With r2SCAN+rVV10, we obtain for wurtzite Al0.75Sc0.25N with Lu on 2.08% of the cation sites (stress-free, one quasi-random Al35Sc12LuN48 cell, single domain) (remark: not checked against measurements) an elastic modulus C11 of 325 GPa, an elastic modulus C12 of 147 GPa, an elastic modulus C13 of 130 GPa, an elastic modulus C33 of 245 GPa and an elastic modulus C44 of 104 GPa.
With RPBE//rev-vdW-DF2, we obtain for SiCl4(ads) → SiCl3(ads) + Cl(ads) on the W(110) surface (remark: the saddle is mainly another motion than the bond's breaking; the reactant is unbound in this method, so this means little) a reaction barrier measured from the adsorbed reactant of 0.14 eV.